Computed values

| crystal | system | method | remark | result |
|---|---|---|---|---|
| Pt(111) surface with a 2,4-pentanedionate adlayer | 1.29 nm² cell, acac: acetylacetonate | RPBE//rev-vdW-DF2 | not checked against measurements; at best metastable in rev-vdW-DF2; a forced packing, past saturation | average formation energy ΔE$_{form}$ per adsorbed species at 7.0 adsorbates/nm², with gaseous CH$_4$, H$_2$O and H$_2$ as references 9.01 eV |
| SiCl adlayer on the Si/Ti-terminated Ti$_5$Si$_3$(0001) surface | periodic surface cell of 1.44 square nanometres | r2SCAN+rVV10//rev-vdW-DF2 | not checked against measurements; at best metastable in rev-vdW-DF2; lies above a mixture of thinner and denser layers in rev-vdW-DF2; run without spin, with rev-vdW-DF2's change with spin added | average formation energy ΔE$_{form}$ per adsorbed species at 4.2 adsorbates/nm², with gaseous SiH$_4$, HCl and H$_2$ as references -1.51 eV |
| C$_2$H$_5$ adlayer on the Al/Ru-terminated RuAl(110) surface | periodic surface cell of 1.01 square nanometres | rev-vdW-DF2 | not checked against measurements | mean energy of formation per adsorbate from CH$_4$(g) and H$_2$(g) at 1.0 per nm² 0.79 eV; mean energy of formation per adsorbate from CH$_4$(g) and H$_2$(g) at 2.0 per nm² 0.76 eV; mean energy of formation per adsorbate from CH$_4$(g) and H$_2$(g) at 3.0 per nm² 0.78 eV; mean energy of formation per adsorbate from CH$_4$(g) and H$_2$(g) at 3.9 per nm² 0.77 eV; mean energy of formation per adsorbate from CH$_4$(g) and H$_2$(g) at 4.9 per nm² 1.00 eV; mean energy of formation per adsorbate from CH$_4$(g) and H$_2$(g) at 5.9 per nm² 1.11 eV |
| adsorbed carbon atoms on the Al/Cu-terminated η2-CuAl(001) surface, indexed with b < c < a | periodic surface cell of 1.23 square nanometres | optB88-vdW//rev-vdW-DF2 | not checked against measurements | mean energy of formation per adsorbate from CH$_4$(g) and H$_2$(g) at 0.8 per nm² 2.29 eV |